Compound  Symmetry  Functional  Density of states within about 0.4 eV of the Fermi energy [states/eV per atom]
rhombohedral TaRh3  R-3m  LDA  0.609